Calculated properties

When K2LiScI5Br in Cm is calculated with LDA (remark: doubtful: it includes the strain energy of another functional's geometry), the formation energy referenced to the I4/m phases of K$_{2}$LiScBr$_{6}$ and K$_{2}$LiScI$_{6}$ is 1.863 meV per atom.

When K$_{2}$LiScI$_{3}$Br$_{3}$ in Cm, no. 8 is calculated with r²SCAN+D3(BJ)-ATM (remark: doubtful: it includes the strain energy of another functional's geometry), the formation energy referenced to the I4/m phases of K$_{2}$LiScBr$_{6}$ and K$_{2}$LiScI$_{6}$ is 0.013 meV per atom.